First-principles data

ScAl7N8 (Cm), interstitial Ar, an ordered alloy; r2SCAN (remark: the guest may have taken a host atom's site; this charge state isn't settled); Bader charge of the Ar atom (defect charge +4) -0.15 e